Simulation summary

* H at the coincidence interface of Cu(111) with bcc Ta(110), lowest-energy site, 1 solute per 0.78 nm², 14:10 coincidence of surface cells, 10.2° rotation, Ta strained 3.1% and -2.7%: DFT (r2SCAN) (remark: an idealized interface, with no sites tried inside the Ta) d_min(H-Ta) at the H solute 1.93 Å, Bader charge on the H solute atom -0.71 e, Voronoi cell volume of the H solute 10.3 Å³